Computed values

[HSE06 + SOC] In0.1875Al0.0625Ga0.75As/AlAs on GaAs(001): conduction band offset (AlAs relative to In0.1875Al0.0625Ga0.75As) = 0.231 eV, valence band offset (In0.1875Al0.0625Ga0.75As relative to AlAs) = 0.619 eV, calculated energy gap of In0.1875Al0.0625Ga0.75As = 1.12 eV, calculated energy gap of AlAs = 1.97 eV